Simulation summary

At the HSE06 hybrid DFT level, the magnesium-tantalum pair (Mg_Hf–Ta_Hf) in polar orthorhombic hafnia (Pca2₁, no. 29) (charge -2, spin 1/2, about C1 symmetry, nucleus: Hf with 7 O at 2.05 to 2.25 Å, 3.56 Å from the atom with the most spin) (remark: hardly checked against measurements for such a metal; the electron may be partly the host's own; the isotropic part lacks core polarization) shows a ¹⁷⁷Hf A-tensor eigenvalue of smallest magnitude of 7.98 MHz, a principal component of A(¹⁷⁷Hf) with the second-largest magnitude of 8.54 MHz and a ¹⁷⁷Hf principal hyperfine coupling constant (largest in magnitude) of 8.99 MHz.